Crystal  Theory  Remark  Eb of the adatom relative to the free atom (negative = bound) [eV]
single F adatom on the W(100) surface  DFT-PBEsol  not checked against measurements  -5.806
single N adatom on bare CoSi2(111), ending in a Si-Co-Si trilayer  r²SCAN+rVV10  not checked against measurements  -4.762